Calculated properties

Fe2NiSi (F-43m)
functional: DFT-PBEsol
density of states within about 0.2 eV of the Fermi level: 0.991 states/eV per atom
mean Fermi velocity: 2.773 10⁵ m/s
spin polarisation near the Fermi level: -50.23 %
largest spin moment on one atom: 2.472 μB

Br1 Cu2 P1 (R3m, No. 160)
functional: DFT-PBE
formation energy: -0.02 eV per atom

S1 Se3 Sn2 (P2_1/m, No. 11), isolated sheet, thickness 1 layer
functional: DFT (r2SCAN)
remark: doubtful: it includes the strain energy of another functional's geometry
formation energy: -0.43 eV per atom

arsenopyrite-type RuSbS, (001) slab, 11.5 Å thick film
functional: DFT-PBEsol
work function: 4.67 eV

Mg4 O5 Zn1 (R-3m, No. 166), neutral interstitial Li atom (Li_i), 40 atoms per supercell
functional: DFT (LDA)
remark: doubtful
net spin moment of the cell: 0.101 μB
largest spin moment on one atom: 0.013 μB

t-HfO2, (100) slab, 7.1 Å thick film
functional: DFT-PBEsol
surface energy: 1.15 J/m²

AgAl (Pm), Zn substituting for Al (site 2 of 4), 1 in 16
functional: DFT-PBEsol
density of states within about 0.4 eV of the Fermi level: 0.296 states/eV per atom

Cr1 Nb1 O4 (I-4m2, No. 119), (100) slab, 5.8 Å thick film
functional: DFT-PBEsol
work function: 4.43 eV

tetragonal WSi2 (I4/mmm), (110) surface, 11.3 Å film
functional: r2SCAN+SOC
remark: doubtful: it includes the strain energy of another functional's geometry
surface energy: 2.39 J/m²

Co1 Ni1 Pt1 (Imm2, No. 44), (010) slab, 5.4 Å thick film
functional: vdW-DF-cx
density of states within about 0.2 eV of the Fermi level: 1.431 states/eV per atom
spin polarisation near the Fermi level: -66.68 %
largest spin moment on one atom: 1.934 μB

As5 Ga2 In3 (Cm, No. 8), neutral In vacancy (V_In) (site 2 of 3), 30-atom supercell, elemental reference states
functional: SevenNet-0 (machine-learned potential)
formation energy: 1.90 eV

rock-salt PbTe (Fm-3m), (001) surface, 9.6 Å film
functional: PET-OMat-S (machine-learned potential)
surface energy: 0.17 J/m²

Co3 Ge2 (P-6m2, No. 187)
functional: DFT-PBE
net magnetic moment: 0.39 μB per atom

CuAl3 (C2/m), (010) surface, 9.8 Å film
functional: DFT (LDA)
remark: doubtful
density of states within about 0.2 eV of the Fermi level: 0.313 states/eV per atom

Cl2 I2 Mn1 Ni1 (Cm, No. 8), isolated sheet, number of layers: 2
functional: DFT (LDA)
calculated band gap: 0.00 eV

BeCl2 (P-3m1), sheet, 3 layers
functional: PBE+D3(BJ)
remark: doubtful
mean spacing of the layers: 5.757 Å